We ran r2SCAN+rVV10 and r2SCAN on BaSrCa₂Sb₂O [No. 107] and found that its position of the strongest Raman peak is 118 cm-1, its percentage of the total Raman spectral area in the strongest line is 33, its scattering efficiency of the strongest Raman line is 430 ×10⁻⁹ per cm per sr, its total Raman scattering efficiency S is 1300 ×10⁻⁹ per cm per sr and its ⟨ε_∞⟩ is 7.68.